First-principles data

LAK with a full core hole on r2SCAN geometries gives an O atom (neighbours Zn at 1.89 Å (which has 4 O), In at 2.13 Å (6 O), In at 2.19 Å (6 O), In at 2.23 Å (5 O)) in amorphous In-Zn-O with In:Zn = 5:1 (pristine structure from quench run 5, 1 eV line broadening, absolute energy scale set by the measured peak of ZnO) (remark: such values missed their lab check; a learned potential made the glass) a leading-edge position of the O K-edge XAS at σ_abs = 0.25 Mb of 531.79 eV, an absorption-weighted mean photon energy ⟨E⟩ at the O K edge from 528 to 548 eV of 538.66 eV, a photon energy of the 1st of 2 absorption maxima at the oxygen K edge of 534.2 eV and an O K-edge absorption peak energy (2nd of 2 peaks) of 539.0 eV.
LAK with a full core hole on r2SCAN geometries gives an O atom (neighbours Zn at 1.86 Å (which has 3 O), Ga at 1.90 Å (4 O), Ga at 1.90 Å (4 O); 3.92 Å from the defect) at an O vacancy (charge +2; the missing O was bonded to 2 Ga and 1 Zn; nearest metals Ga at 2.0 Å, Ga at 2.3 Å, Zn at 2.5 Å, Ga at 3.1 Å and Ga at 3.4 Å) in amorphous Ga-Zn-O with Ga:Zn = 2:1 (broadening = 1 eV, energy calibrated to expt. ZnO peak) (remark: such values missed their lab check; a learned potential made the glass; includes a lasting rearrangement of the glass) a leading-edge position of the O K-edge XAS at σ_abs = 0.25 Mb of 532.37 eV, an absorption-weighted mean photon energy ⟨E⟩ at the O K edge from 528 to 548 eV of 538.44 eV and an oxygen K-shell absorption peak energy Ep (only peak) of 533.8 eV.
LAK with a full core hole on r2SCAN geometries gives an O atom (neighbours Zn at 1.91 Å (which has 4 O), Zn at 1.97 Å (3 O), In at 2.04 Å (4 O); 2.39 Å from the defect) at an O vacancy (charge 0; the missing O was bonded to 2 In and 2 Zn; nearest metals Zn at 1.6 Å, Zn at 1.8 Å, In at 1.8 Å, In at 2.5 Å and Zn at 3.7 Å) in a-In–Ga–Zn–O with cation ratio In:Ga:Zn = 3:1:1 (broadening = 1 eV, energy calibrated to expt. ZnO peak) (remark: such values missed their lab check; a learned potential made the glass) a leading-edge position of the O K-edge XAS at σ_abs = 0.25 Mb of 530.46 eV, an absorption-weighted mean photon energy ⟨E⟩ at the O K edge from 528 to 548 eV of 538.38 eV, a photon energy of the 1st of 3 absorption maxima at the oxygen K edge of 532.0 eV, an O K-edge absorption peak energy (2nd of 3 peaks) of 534.1 eV and an O K-edge absorption peak energy (3rd of 3 peaks) of 536.8 eV.
LAK with a full core hole on r2SCAN geometries gives an O atom (of a hydroxyl; neighbours Zn at 1.97 Å (which has 5 O), Zn at 2.16 Å (4 O), In at 2.22 Å (6 O); H at 0.984 Å; 0.98 Å from the defect) at interstitial H (charge +1; as a hydroxyl; nearest metals Zn at 2.4 Å, In at 2.5 Å, Zn at 2.5 Å, Ga at 2.6 Å and Zn at 2.7 Å) in a-In–Ga–Zn–O with cation ratio In:Ga:Zn = 3:2:1 (broadening = 1 eV, energy calibrated to expt. ZnO peak) (remark: such values missed their lab check; a learned potential made the glass) a leading-edge position of the O K-edge XAS at σ_abs = 0.25 Mb of 533.79 eV, an absorption-weighted mean photon energy ⟨E⟩ at the O K edge from 528 to 548 eV of 539.38 eV and an oxygen K-shell absorption peak energy Ep (only peak) of 537.8 eV.
LAK with a full core hole on r2SCAN geometries predicts that an O atom (neighbours Ga at 1.96 Å (which has 5 O), Zn at 2.04 Å (4 O), In at 2.09 Å (5 O), In at 2.47 Å (6 O)) in amorphous InGaZnO4 (cooled at 3 K/ps) (defect-free, quenched sample 6, 1 eV broadening, energy scale calibrated to ZnO's measured peak) (remark: such values missed their lab check; a learned potential made the glass) has a leading-edge position of the O K-edge XAS at σ_abs = 0.25 Mb of 531.71 eV, an absorption-weighted mean photon energy ⟨E⟩ at the O K edge from 528 to 548 eV of 538.46 eV, a photon energy of the 1st of 2 absorption maxima at the oxygen K edge of 534.0 eV and an O K-edge absorption peak energy (2nd of 2 peaks) of 537.4 eV.
LAK with a full core hole on r2SCAN geometries predicts that an O atom (neighbours Ga at 1.88 Å (which has 5 O), Ga at 1.88 Å (4 O), Ga at 1.97 Å (5 O)) in amorphous Ga-Zn oxide (Ga:Zn = 5:1) (defect-free, quenched sample 1, 1 eV broadening, energy scale calibrated to ZnO's measured peak) (remark: such values missed their lab check; a learned potential made the glass) has a leading-edge position of the O K-edge XAS at σ_abs = 0.25 Mb of 532.90 eV, an absorption-weighted mean photon energy ⟨E⟩ at the O K edge from 528 to 548 eV of 538.68 eV, a photon energy of the 1st of 3 absorption maxima at the oxygen K edge of 534.5 eV, an O K-edge absorption peak energy (2nd of 3 peaks) of 536.7 eV and an O K-edge absorption peak energy (3rd of 3 peaks) of 542.3 eV.
r2SCAN with half a core hole predicts that an O atom (neighbours Ga at 1.85 Å (which has 4 O), Zn at 2.01 Å (4 O), In at 2.13 Å (6 O), Zn at 2.28 Å (4 O)) in a-In–Ga–Zn–O with cation ratio In:Ga:Zn = 1:4:1 (pristine structure from quench run 1, 1 eV line broadening, absolute energy scale set by the measured peak of ZnO) (remark: such values missed their lab check; a learned potential made the glass) has a leading-edge position of the O K-edge XAS at σ_abs = 0.25 Mb of 532.20 eV, an absorption-weighted mean photon energy ⟨E⟩ at the O K edge from 528 to 548 eV of 538.95 eV, a photon energy of the 1st of 4 absorption maxima at the oxygen K edge of 534.6 eV, an O K-edge absorption peak energy (2nd of 4 peaks) of 536.1 eV, an O K-edge absorption peak energy (3rd of 4 peaks) of 540.0 eV and an O K-edge NEXAFS peak position (4th of 4) of 543.7 eV.
r2SCAN with a full core hole gives an O atom (neighbours Ga at 1.85 Å (which has 4 O), Ga at 1.94 Å (5 O), Ga at 2.05 Å (5 O); 2.5 Å from the defect) at an O vacancy (charge +2; the missing O was bonded to 3 Ga; nearest metals Ga at 2.2 Å, Ga at 2.5 Å, Ga at 2.5 Å, Ga at 3.0 Å and Ga at 3.6 Å) in non-crystalline Ga₂O₃ (broadening = 1 eV, energy calibrated to expt. ZnO peak) (remark: such values missed their lab check; a learned potential made the glass) a leading-edge position of the O K-edge XAS at σ_abs = 0.25 Mb of 532.02 eV, an absorption-weighted mean photon energy ⟨E⟩ at the O K edge from 528 to 548 eV of 538.55 eV, a photon energy of the 1st of 5 absorption maxima at the oxygen K edge of 534.0 eV, an O K-edge absorption peak energy (2nd of 5 peaks) of 535.3 eV, an O K-edge absorption peak energy (3rd of 5 peaks) of 538.9 eV and an O K-edge NEXAFS peak position (4th of 5) of 541.3 eV.
r2SCAN with a full core hole predicts that an O atom (neighbours Ga at 2.03 Å (which has 5 O), In at 2.11 Å (6 O), In at 2.16 Å (6 O)) in a-In–Ga–Zn–O with cation ratio In:Ga:Zn = 10:1:1 (no defects, quench no. 6, restructured to lower energy, spectral broadening 1 eV, energy calibration based on the experimental peak position of ZnO) (remark: such values missed their lab check; a learned potential made the glass) has a leading-edge position of the O K-edge XAS at σ_abs = 0.25 Mb of 531.32 eV, an absorption-weighted mean photon energy ⟨E⟩ at the O K edge from 528 to 548 eV of 538.41 eV, a photon energy of the 1st of 5 absorption maxima at the oxygen K edge of 533.3 eV, an O K-edge absorption peak energy (2nd of 5 peaks) of 536.6 eV, an O K-edge absorption peak energy (3rd of 5 peaks) of 539.9 eV and an O K-edge NEXAFS peak position (4th of 5) of 542.2 eV.
r2SCAN with a full core hole gives an O atom (of a hydroxyl; neighbours Zn at 1.99 Å (which has 4 O), In at 2.30 Å (6 O), In at 2.46 Å (6 O); H at 0.983 Å; 0.98 Å from the defect) at interstitial H (charge +1; as a hydroxyl; nearest metals Zn at 2.4 Å, Zn at 2.6 Å, In at 2.7 Å, In at 2.9 Å and In at 2.9 Å) in amorphous In-Zn-O with In:Zn = 2:1 (broadening = 1 eV, energy calibrated to expt. ZnO peak) (remark: such values missed their lab check; a learned potential made the glass) a leading-edge position of the O K-edge XAS at σ_abs = 0.25 Mb of 533.21 eV, an absorption-weighted mean photon energy ⟨E⟩ at the O K edge from 528 to 548 eV of 539.28 eV, a photon energy of the 1st of 3 absorption maxima at the oxygen K edge of 534.9 eV, an O K-edge absorption peak energy (2nd of 3 peaks) of 536.8 eV and an O K-edge absorption peak energy (3rd of 3 peaks) of 538.9 eV.
r2SCAN with a full core hole predicts that an O atom (neighbours Ga at 1.86 Å (which has 4 O), Ga at 1.90 Å (4 O), Zn at 2.05 Å (4 O), Zn at 2.10 Å (4 O)) in a-In–Ga–Zn–O with cation ratio In:Ga:Zn = 1:3:6 (pristine structure from quench run 8, 1 eV line broadening, absolute energy scale set by the measured peak of ZnO) (remark: such values missed their lab check; a learned potential made the glass) has a leading-edge position of the O K-edge XAS at σ_abs = 0.25 Mb of 533.49 eV, an absorption-weighted mean photon energy ⟨E⟩ at the O K edge from 528 to 548 eV of 538.56 eV, a photon energy of the 1st of 2 absorption maxima at the oxygen K edge of 535.5 eV and an O K-edge absorption peak energy (2nd of 2 peaks) of 537.8 eV.
r2SCAN with half a core hole predicts that an O atom (neighbours In at 2.08 Å (which has 6 O), In at 2.13 Å (5 O), In at 2.14 Å (6 O)) in a-In–Ga–Zn–O with cation ratio In:Ga:Zn = 2:3:1 (pristine structure from quench run 1, 1 eV line broadening, absolute energy scale set by the measured peak of ZnO) (remark: such values missed their lab check; a learned potential made the glass) has a leading-edge position of the O K-edge XAS at σ_abs = 0.25 Mb of 530.94 eV, an absorption-weighted mean photon energy ⟨E⟩ at the O K edge from 528 to 548 eV of 538.34 eV, a photon energy of the 1st of 3 absorption maxima at the oxygen K edge of 532.7 eV, an O K-edge absorption peak energy (2nd of 3 peaks) of 535.9 eV and an O K-edge absorption peak energy (3rd of 3 peaks) of 538.2 eV.